Calculated properties

## ZrTeHI in #160
r2SCAN-L results
remark: doubtful: it includes the strain energy of another functional's geometry
formation energy: -1.0 eV/atom